hexagonal LaPd₅ (P6/mmm), r2SCAN structure
functional: PBEsol + Boltzmann transport with a constant mean free path
remark: the same calculation in r2SCAN missed its lab check
effective carrier density derived from the magnitude of the averaged Hall coefficient at 295 K: 3.37 ×10²² cm⁻³
Hall mobility μ_H at 295 K per nanometer of mean free path: 1.58 cm²/(V s)

bare Ru(0001), reaction Hf(NMe2)4 → Hf(NMe2)3* + NMe2* (Hf(NMe2)4 = tetrakis(dimethylamido)hafnium) at a full inhibitor layer of trimethoxy(propyl)silane (bound by Si(nPr)(OMe)3 → SiC6H15O3* + ½ H2; 1.9 per nm²), 1.57 nm² cell, gas at 10 Pa
functional: transition-state theory on rev-vdW-DF2//r2SCAN+rVV10
remark: not checked against measurements; from a constrained structure, not a true saddle; with estimated vibrations
base-10 logarithm of the unimolecular rate constant from the adsorbed state in s⁻¹ at 250 °C: -17.4

gas-phase reaction CrO2(NEt2)2 → CrO2(NEt2) + NEt2
functional: ωB97M(2)//PBE0-D3(BJ)
remark: not checked against measurements; far from the other functionals
bond-breaking enthalpy at 298 K: 289.4 kJ/mol

CNHC* on Ni(111)
functional: rev-vdW-DF2
remark: this method missed its lab check
ΔE_f (vs. CH₄(g), NH₃(g), H₂(g)): 4.14 eV

otherwise H-covered Si(110), reaction BH3(g) → BH2* + H* (dissociative adsorption) at two bonded surface atoms (bare Ge and bare Ge), 1.25 nm² cell
functional: HSE06-D3(BJ)//r2SCAN+rVV10 with a ωB97M-V cluster correction
remark: not checked against measurements
adsorption energy of the reactant before it reacts (negative values mean binding): -1.13 eV
ΔE_rxn from the separated reactants to the product: -1.49 eV

Ni substituting for one Ir atom at a depth of 0.6 Å in Si-terminated IrSi(011), axes b < a < c
functional: RPBE on rescaled rev-vdW-DF2 geometries
remark: the same calculation in rev-vdW-DF2 missed its lab check on pure metals
substitution energy relative to bulk Ir and ferromagnetic bulk Ni: 0.08 eV
E_segr from a like site at 3.5 Å depth to this site (negative if exothermic): 0.02 eV

reaction in water from reactants H₃PO₄ and In(OH)₂(NH₂)(H₂O) to products NH₃ and P(O)(OH)₂(OIn(OH)₂(H₂O)), undissociated molecules at 1 mol/L in pure water, no explicit solvent
functional: r2SCAN-D4/SMD//B3LYP-D4
remark: checked against only a few measurements
ΔG of reaction (25 °C): -11.1 kJ/mol

gas-phase reaction GeMe3(NEt2) → GeMe3(NHEt) + C2H4
functional: transition-state theory on ωB97M-V//PBE0-D3(BJ)
remark: not checked against measurements
common logarithm of the unimolecular rate coefficient in the high-pressure limit (s⁻¹), 200 °C: -15.6
common logarithm of the unimolecular rate coefficient in the high-pressure limit (s⁻¹), 300 °C: -10.6
common logarithm of the unimolecular rate coefficient in the high-pressure limit (s⁻¹), 400 °C: -7.0

outward S diffusion at NiSi(111) (Ni/Si termination), axes b < a < c, 1.3 S atoms/nm², from its most stable site up to 2.15 Å deep to that on the surface
functional: RPBE on rescaled rev-vdW-DF2 geometries
remark: not checked against measurements; a whole plane shifted sideways, so it may depend on the slab's size; metastable, as a structure with a displaced host atom lies over 1 eV lower; the saddle leads to a state with a displaced host atom
overall ΔE‡ (no ZPE correction): 0.01 eV

gas-phase DEA channel SiH₃SiH + e⁻ → SiH⁻ + SiH₃
functional: CCSD(T)//ωB97X-D3(BJ)
remark: not checked against measurements
reaction threshold energy from thermochemistry at 0 K: 1.37 eV

cubic BAs (F-43m), Si on As's site, charge -1, atom: B with 1 Si at 2.03 Å and 3 As at 2.07 Å, 2.0 Å from the defect
functional: HSE06 ΔSCF on r2SCAN geometries
remark: such values missed their lab check, which had only other elements
B 1s XPS chemical shift relative to the defect-free host: -1.13 eV

first transition state in the aqueous cleavage of the Si-H bond of Si(OSiH3)2(SiH3)-H (a cluster model of silicon's native oxide) by HF, 3 further explicit waters, etchant at 1 mol/L, associative path; at this point: Si-F forms and 2 H transfers
functional: ωB97M-V/SMD//B3LYP-D4
Si-H WBO (bond to leaving group): 0.87
net atomic charge of the silicon centre from intrinsic atomic orbitals: 1.22 e
partial charge on the leaving hydrogen from intrinsic atomic orbital analysis: -0.20 e
Wiberg index of the developing Si···F bond: 0.30

Pca21-phase Hf₀.₅Zr₀.₅O₂ doped with 12.5% La and 6.25% Si (cation-site basis) and containing 3.12% compensating O vacancies (O-site basis), stress-free, one quasi-random Hf13Zr13La4Si2O62 cell
functional: DFT (r2SCAN)
remark: not checked against measurements; the polar phase is strongly distorted
arithmetic mean of the Voigt and Reuss bulk moduli: 164 GPa
G_H: 64 GPa

H-covered AlN(0001)-2×2 with N adatoms, reaction In(CH3)3(g) + H* → In(CH3)2* + CH4(g) (exchange with a surface group; the molecule's C atom bonds to the surface group's H atom, and the rest of the molecule stays on the surface) at a surface N adatom, 1.00 nm² cell
functional: r2SCAN+rVV10
zero-point correction to E_a from the adsorbed state: -0.10 eV
zero-point correction to E_TS, with the separated reactants as the zero of energy: -0.08 eV
zero-point correction to E_ads before reaction: 0.02 eV
ZPE correction to the reaction energy, separated reactants → separated products: 0.01 eV

ZnBr(g) + e⁻ → Zn(g) + Br⁻(g)
functional: r2SCAN-D4//ωB97X-D3(BJ)
remark: not checked against measurements
reaction threshold energy from thermochemistry at 0 K: -1.44 eV

Ir(EtCp)(cod) adsorbed on Ir(111) precovered with 5.0 O per nm², 1.61 nm² cell, cod: 1,5-cyclooctadiene
functional: rev-vdW-DF2
adsorbate net charge from Bader charge analysis: 0.49 e
Δφ on adsorption: -1.67 eV
highest-frequency harmonic mode of the adsorbate: 3153 cm^-1